DFT results

crystal & symmetry & case & functional & remark & E − E(P$\bar{3}$m1 order, 18% unlike pairs) [meV atom⁻¹] \\
\hline
Mo2CrRuN4 & P3m1 & P3m1 order with 4% unlike pairs & WC & doubtful: it includes the strain energy of another functional's geometry & 17.87 \\